DFT results

According to detailed balance with unit sticking on rev-vdW-DF2, PH3 on Si-terminated Mo3Si(110) (remark: this method missed its lab check on binding energies) has a common logarithm of the desorption rate coefficient k_des in s⁻¹ at 200 °C of 3.0, a common logarithm of the desorption rate coefficient k_des in s⁻¹ at 300 °C of 5.2 and a common logarithm of the desorption rate coefficient k_des in s⁻¹ at 400 °C of 6.8.
At the detailed balance with unit sticking on rev-vdW-DF2 level, the H2O adsorbate on Ir(211) (remark: this method missed its lab check on binding energies) shows a common logarithm of the desorption rate coefficient k_des in s⁻¹ at 200 °C of 7.8, a common logarithm of the desorption rate coefficient k_des in s⁻¹ at 300 °C of 9.0 and a common logarithm of the desorption rate coefficient k_des in s⁻¹ at 400 °C of 9.7.
At the detailed balance with unit sticking on optB88-vdW//rev-vdW-DF2 level, SiH2Cl2 adsorbed on RhSi(011) (MnP type, b < a < c setting) with Si termination (remark: the same calculation in rev-vdW-DF2 missed its lab check on binding energies; some starts fell apart, so it may be short-lived) shows a common logarithm of the desorption rate coefficient k_des in s⁻¹ at 200 °C of 10.4, a common logarithm of the desorption rate coefficient k_des in s⁻¹ at 300 °C of 11.2 and a common logarithm of the desorption rate coefficient k_des in s⁻¹ at 400 °C of 11.8.
At the detailed balance with unit sticking on RPBE//rev-vdW-DF2 level, the ZnCl2 adsorbate on Ru(0001) (remark: the same calculation in rev-vdW-DF2 missed its lab check on binding energies; some starts fell apart, so it may be short-lived) shows a common logarithm of the desorption rate coefficient k_des in s⁻¹ at 200 °C of 7.2, a common logarithm of the desorption rate coefficient k_des in s⁻¹ at 300 °C of 8.5 and a common logarithm of the desorption rate coefficient k_des in s⁻¹ at 400 °C of 9.4.
According to detailed balance with unit sticking on r²SCAN+rVV10//rev-vdW-DF2, Al(CH3)2Cl adsorbed on Al/Ni-terminated NiAl(110) (remark: the same calculation in rev-vdW-DF2 missed its lab check on binding energies) has a common logarithm of the desorption rate coefficient k_des in s⁻¹ at 200 °C of 4.4, a common logarithm of the desorption rate coefficient k_des in s⁻¹ at 300 °C of 6.6 and a common logarithm of the desorption rate coefficient k_des in s⁻¹ at 400 °C of 8.1.
According to detailed balance with unit sticking on rev-vdW-DF2, CH4/t-WSi2(112) (Si-terminated) (remark: this method missed its lab check on binding energies) has a common logarithm of the desorption rate coefficient k_des in s⁻¹ at 200 °C of 11.2, a common logarithm of the desorption rate coefficient k_des in s⁻¹ at 300 °C of 11.3 and a common logarithm of the desorption rate coefficient k_des in s⁻¹ at 400 °C of 11.3.
At the detailed balance with unit sticking on optB88-vdW//rev-vdW-DF2 level, the SiHF3 adsorbate on Mo(111) (remark: the same calculation in rev-vdW-DF2 missed its lab check on binding energies; some starts fell apart, so it may be short-lived) shows a common logarithm of the desorption rate coefficient k_des in s⁻¹ at 200 °C of 11.6, a common logarithm of the desorption rate coefficient k_des in s⁻¹ at 300 °C of 12.1 and a common logarithm of the desorption rate coefficient k_des in s⁻¹ at 400 °C of 12.5.
At the detailed balance with unit sticking on r²SCAN+rVV10//rev-vdW-DF2 level, Al/Ir-terminated IrAl(110) with adsorbed IrI3 (remark: the same calculation in rev-vdW-DF2 missed its lab check on binding energies; some starts fell apart, so it may be short-lived) shows a common logarithm of the desorption rate coefficient k_des in s⁻¹ at 200 °C of -47.5, a common logarithm of the desorption rate coefficient k_des in s⁻¹ at 300 °C of -36.0 and a common logarithm of the desorption rate coefficient k_des in s⁻¹ at 400 °C of -27.9.
According to detailed balance with unit sticking on optB88-vdW//rev-vdW-DF2, cyclo[CH2CH2CH2CHCH] adsorbed on Si/Ti-terminated Ti5Si3(0001) (remark: the same calculation in rev-vdW-DF2 missed its lab check on binding energies; the program warned about an electronic state) has a common logarithm of the desorption rate coefficient k_des in s⁻¹ at 200 °C of -2.5, a common logarithm of the desorption rate coefficient k_des in s⁻¹ at 300 °C of 1.0 and a common logarithm of the desorption rate coefficient k_des in s⁻¹ at 400 °C of 3.5.
According to detailed balance with unit sticking on rev-vdW-DF2, the WO2Br2 adsorbate on W(110) (remark: this method missed its lab check on binding energies; a bond is so stretched that an adsorbate may be little more than its pieces) has a common logarithm of the desorption rate coefficient k_des in s⁻¹ at 200 °C of -31.8, a common logarithm of the desorption rate coefficient k_des in s⁻¹ at 300 °C of -23.1 and a common logarithm of the desorption rate coefficient k_des in s⁻¹ at 400 °C of -17.1.
At the detailed balance with unit sticking on optB88-vdW//rev-vdW-DF2 level, the BH2F adsorbate on Rh(211) (remark: the same calculation in rev-vdW-DF2 missed its lab check on binding energies; some starts fell apart, so it may be short-lived) shows a common logarithm of the desorption rate coefficient k_des in s⁻¹ at 200 °C of -4.5, a common logarithm of the desorption rate coefficient k_des in s⁻¹ at 300 °C of -0.9 and a common logarithm of the desorption rate coefficient k_des in s⁻¹ at 400 °C of 1.6.
At the detailed balance with unit sticking on r²SCAN+rVV10//rev-vdW-DF2 level, SiCl3CH3 on the silicon-terminated (021) surface of C49-phase TiSi2 (lattice parameters a < c < b) (remark: the same calculation in rev-vdW-DF2 missed its lab check on binding energies) shows a common logarithm of the desorption rate coefficient k_des in s⁻¹ at 200 °C of 12.5, a common logarithm of the desorption rate coefficient k_des in s⁻¹ at 300 °C of 13.0 and a common logarithm of the desorption rate coefficient k_des in s⁻¹ at 400 °C of 13.4.
According to detailed balance with unit sticking on RPBE//rev-vdW-DF2, AlF3* on γ-TiAl(110) with Al termination (remark: the same calculation in rev-vdW-DF2 missed its lab check on binding energies) has a common logarithm of the desorption rate coefficient k_des in s⁻¹ at 200 °C of -0.2, a common logarithm of the desorption rate coefficient k_des in s⁻¹ at 300 °C of 2.7 and a common logarithm of the desorption rate coefficient k_des in s⁻¹ at 400 °C of 4.7.
At the detailed balance with unit sticking on optB88-vdW//rev-vdW-DF2 level, the CH2CO adsorbate on Cu(111) (remark: the same calculation in rev-vdW-DF2 missed its lab check on binding energies) shows a common logarithm of the desorption rate coefficient k_des in s⁻¹ at 200 °C of 11.7, a common logarithm of the desorption rate coefficient k_des in s⁻¹ at 300 °C of 12.3 and a common logarithm of the desorption rate coefficient k_des in s⁻¹ at 400 °C of 12.7.
At the detailed balance with unit sticking on r²SCAN+rVV10//rev-vdW-DF2 level, HCHO adsorbed on Si-terminated ZrSi2(021) (axes c < a < b) (remark: the same calculation in rev-vdW-DF2 missed its lab check on binding energies) shows a common logarithm of the desorption rate coefficient k_des in s⁻¹ at 200 °C of -3.8, a common logarithm of the desorption rate coefficient k_des in s⁻¹ at 300 °C of -0.2 and a common logarithm of the desorption rate coefficient k_des in s⁻¹ at 400 °C of 2.3.
According to detailed balance with unit sticking on rev-vdW-DF2, the HCHO adsorbate on Pt(111) (remark: this method missed its lab check on binding energies) has a common logarithm of the desorption rate coefficient k_des in s⁻¹ at 200 °C of 10.7, a common logarithm of the desorption rate coefficient k_des in s⁻¹ at 300 °C of 11.8 and a common logarithm of the desorption rate coefficient k_des in s⁻¹ at 400 °C of 12.5.
At the detailed balance with unit sticking on rev-vdW-DF2 level, SiCl2/t-MoSi2(112) (Si-terminated) (remark: this method missed its lab check on binding energies) shows a common logarithm of the desorption rate coefficient k_des in s⁻¹ at 200 °C of -4.7, a common logarithm of the desorption rate coefficient k_des in s⁻¹ at 300 °C of -1.0 and a common logarithm of the desorption rate coefficient k_des in s⁻¹ at 400 °C of 1.7.
According to detailed balance with unit sticking on rev-vdW-DF2, Ni/Si-terminated NiSi(111) with adsorbed SiH3CH2CHCH2 (remark: this method missed its lab check on binding energies; some starts fell apart, so it may be short-lived) has a common logarithm of the desorption rate coefficient k_des in s⁻¹ at 200 °C of 0.7, a common logarithm of the desorption rate coefficient k_des in s⁻¹ at 300 °C of 3.8 and a common logarithm of the desorption rate coefficient k_des in s⁻¹ at 400 °C of 6.0.
At the detailed balance with unit sticking on r²SCAN+rVV10//rev-vdW-DF2 level, Co(acac)3 adsorbed on Si-terminated CoSi2(111) (acac: acetylacetonate) (remark: the same calculation in rev-vdW-DF2 missed its lab check on binding energies) shows a common logarithm of the desorption rate coefficient k_des in s⁻¹ at 200 °C of 7.7, a common logarithm of the desorption rate coefficient k_des in s⁻¹ at 300 °C of 10.0 and a common logarithm of the desorption rate coefficient k_des in s⁻¹ at 400 °C of 11.6.
According to detailed balance with unit sticking on RPBE//rev-vdW-DF2, AlH2(iPr-amd) adsorbed on Al/Co-terminated CoAl(110) (iPr-amd: N,N'-diisopropylacetamidinate) (remark: the same calculation in rev-vdW-DF2 missed its lab check on binding energies) has a common logarithm of the desorption rate coefficient k_des in s⁻¹ at 200 °C of -8.0, a common logarithm of the desorption rate coefficient k_des in s⁻¹ at 300 °C of -3.4 and a common logarithm of the desorption rate coefficient k_des in s⁻¹ at 400 °C of -0.2.
According to detailed balance with unit sticking on optB88-vdW//rev-vdW-DF2, Al(CH3CH(CH2)CH3)2(acac) adsorbed on Al-terminated RuAl(100) (acac: acetylacetonate) (remark: the same calculation in rev-vdW-DF2 missed its lab check on binding energies) has a common logarithm of the desorption rate coefficient k_des in s⁻¹ at 200 °C of -12.2, a common logarithm of the desorption rate coefficient k_des in s⁻¹ at 300 °C of -6.4 and a common logarithm of the desorption rate coefficient k_des in s⁻¹ at 400 °C of -2.3.
At the detailed balance with unit sticking on rev-vdW-DF2 level, HBr on Al-terminated Al3Ta(110) (remark: this method missed its lab check on binding energies) shows a common logarithm of the desorption rate coefficient k_des in s⁻¹ at 200 °C of 11.1, a common logarithm of the desorption rate coefficient k_des in s⁻¹ at 300 °C of 11.5 and a common logarithm of the desorption rate coefficient k_des in s⁻¹ at 400 °C of 11.8.
According to detailed balance with unit sticking on optB88-vdW//rev-vdW-DF2, the CH3CH2CH3/HfSi(210) adsorption system (Si-terminated surface, crystal axes chosen so that b < c < a) (remark: the same calculation in rev-vdW-DF2 missed its lab check on binding energies) has a common logarithm of the desorption rate coefficient k_des in s⁻¹ at 200 °C of 10.3, a common logarithm of the desorption rate coefficient k_des in s⁻¹ at 300 °C of 11.1 and a common logarithm of the desorption rate coefficient k_des in s⁻¹ at 400 °C of 11.7.
At the detailed balance with unit sticking on rev-vdW-DF2 level, ScBr3 adsorbed on Sc/Si-terminated ScSi(010) (axes c < a < b) (remark: this method missed its lab check on binding energies; the program warned about an electronic state) shows a common logarithm of the desorption rate coefficient k_des in s⁻¹ at 200 °C of -24.6, a common logarithm of the desorption rate coefficient k_des in s⁻¹ at 300 °C of -17.3 and a common logarithm of the desorption rate coefficient k_des in s⁻¹ at 400 °C of -12.2.
At the detailed balance with unit sticking on r²SCAN+rVV10//rev-vdW-DF2 level, CH3CCH on Si-terminated NbSi2(10-12) (remark: the same calculation in rev-vdW-DF2 missed its lab check on binding energies) shows a common logarithm of the desorption rate coefficient k_des in s⁻¹ at 200 °C of -11.5, a common logarithm of the desorption rate coefficient k_des in s⁻¹ at 300 °C of -6.5 and a common logarithm of the desorption rate coefficient k_des in s⁻¹ at 400 °C of -2.9.
At the detailed balance with unit sticking on RPBE//rev-vdW-DF2 level, Al/Rh-terminated RhAl(110) with adsorbed O2 (remark: the same calculation in rev-vdW-DF2 missed its lab check on binding energies; some starts fell apart, so it may be short-lived) shows a common logarithm of the desorption rate coefficient k_des in s⁻¹ at 200 °C of 9.6, a common logarithm of the desorption rate coefficient k_des in s⁻¹ at 300 °C of 10.7 and a common logarithm of the desorption rate coefficient k_des in s⁻¹ at 400 °C of 11.6.
At the detailed balance with unit sticking on optB88-vdW//rev-vdW-DF2 level, Al(acetylacetonate)(CH3)2/Al3Sc(111) (Al/Sc-terminated) (acac: acetylacetonate) (remark: the same calculation in rev-vdW-DF2 missed its lab check on binding energies) shows a common logarithm of the desorption rate coefficient k_des in s⁻¹ at 200 °C of 2.7, a common logarithm of the desorption rate coefficient k_des in s⁻¹ at 300 °C of 5.7 and a common logarithm of the desorption rate coefficient k_des in s⁻¹ at 400 °C of 7.8.
At the detailed balance with unit sticking on optB88-vdW//rev-vdW-DF2 level, SiCl2I2 on Si-terminated NiSi2(111) (remark: the same calculation in rev-vdW-DF2 missed its lab check on binding energies) shows a common logarithm of the desorption rate coefficient k_des in s⁻¹ at 200 °C of 10.2, a common logarithm of the desorption rate coefficient k_des in s⁻¹ at 300 °C of 11.3 and a common logarithm of the desorption rate coefficient k_des in s⁻¹ at 400 °C of 12.1.
At the detailed balance with unit sticking on rev-vdW-DF2 level, Si(CH3)3(OC(CH3)(CHC(CH3)(O))) on a (111)-oriented nickel surface (remark: this method missed its lab check on binding energies) shows a common logarithm of the desorption rate coefficient k_des in s⁻¹ at 200 °C of 0.4, a common logarithm of the desorption rate coefficient k_des in s⁻¹ at 300 °C of 4.0 and a common logarithm of the desorption rate coefficient k_des in s⁻¹ at 400 °C of 6.4.
According to detailed balance with unit sticking on rev-vdW-DF2, the cyclic fragment cyclo[CH(CH2CH3)CH2CH2CH2CH2] on the Si-terminated IrSi(011) slab (cell axes b < a < c) (remark: this method missed its lab check on binding energies) has a common logarithm of the desorption rate coefficient k_des in s⁻¹ at 200 °C of 10.0, a common logarithm of the desorption rate coefficient k_des in s⁻¹ at 300 °C of 11.2 and a common logarithm of the desorption rate coefficient k_des in s⁻¹ at 400 °C of 11.9.
According to detailed balance with unit sticking on optB88-vdW//rev-vdW-DF2, SiBrCl3 on Si-terminated Mo5Si3(110) (remark: the same calculation in rev-vdW-DF2 missed its lab check on binding energies) has a common logarithm of the desorption rate coefficient k_des in s⁻¹ at 200 °C of 11.3, a common logarithm of the desorption rate coefficient k_des in s⁻¹ at 300 °C of 12.1 and a common logarithm of the desorption rate coefficient k_des in s⁻¹ at 400 °C of 12.6.